DFT results

DFT (r2SCAN) gives orthorhombic Ba4InIrO8 [Cmmm] a bulk modulus B of 104 GPa.
DFT (r2SCAN) gives monoclinic Rh3Pt7 [C2/m] a bulk modulus B of 243 GPa.
DFT (r2SCAN) gives hexagonal Ta2V3Mn [P6_3/mmc] a bulk modulus B of 228 GPa.
DFT (r2SCAN) gives MgPt3 [Pm-3m] a bulk modulus B of 205 GPa.
DFT (r2SCAN) gives tetragonal NdMnGe [P4/nmm] a bulk modulus B of 76 GPa.
r2SCAN+rVV10 predicts that monoclinic Ta2PdSe4S2 [C2/m] has a bulk modulus B of 44 GPa.
DFT (r2SCAN) gives Y3Cu2Al9 [Immm] a bulk modulus B of 89 GPa.
DFT (r2SCAN) gives hexagonal Th7Ir3 [P6_3mc] a bulk modulus B of 80 GPa.
DFT (r2SCAN) gives CuMnZrS4 [Imma] a bulk modulus B of 82 GPa.
r2SCAN+rVV10 gives Ca4MgSe5 [R-3m] a bulk modulus B of 56 GPa.
DFT (r2SCAN) predicts that tetragonal Y2PdAl8 [P4/mmm] has a bulk modulus B of 90 GPa.
r2SCAN+rVV10 gives triclinic CsBiCl14 [P1] a bulk modulus B of 8 GPa.
DFT (r2SCAN) predicts that Ba3Pd2Ag [R-3c] has a bulk modulus B of 35 GPa.
DFT (r2SCAN) gives cubic HfFeCoSn [F-43m] a bulk modulus B of 149 GPa.
DFT (r2SCAN) predicts that HoMnB4 [Pbam] has a bulk modulus B of 195 GPa.
DFT (r2SCAN) predicts that tetragonal LaSnO [P4/nmm] has a bulk modulus B of 67 GPa.
DFT (r2SCAN) predicts that tetragonal Sc2PdAu [P4/mmm] has a bulk modulus B of 119 GPa.
r2SCAN+rVV10 gives monoclinic LiTlHPO3 [C2] a bulk modulus B of 30 GPa.
DFT (r2SCAN) predicts that cubic MgZr3C [Pm-3m] has a bulk modulus B of 125 GPa.
DFT (r2SCAN) gives tetragonal Ba5Pt2In [I4/mcm] a bulk modulus B of 27 GPa.
DFT (r2SCAN) predicts that cuspidine-type Nd4Ga2O9 has a bulk modulus B of 124 GPa.
DFT (r2SCAN) gives rhombohedral Ca3Ni6PtC2 [R-3m] a bulk modulus B of 128 GPa.
r2SCAN+rVV10 gives TeF4 [P212121] a bulk modulus B of 20 GPa.
DFT (r2SCAN) gives tetragonal HfZr2Ni4Sb4 [I-42m] a bulk modulus B of 119 GPa.